First-principles data

Within r2SCAN+rVV10, a surface Cu atom (bonded to H and 9 Cu, and to Si of the adsorbate; 0.1 Å above the adsorbate-free surface's top heavy atom; one of 2 alike) beside intact adsorbed SiH2Cl2 on bare Cu(111) surface (at a coverage of 1.14/nm²) is found to have a bond length Cu-H of 1.61 Å, a shortest bond length Cu-Cu of 2.49 Å, a longest bond length Cu-Cu of 2.60 Å and a bond length Cu-Si (to the adsorbate) of 2.30 Å.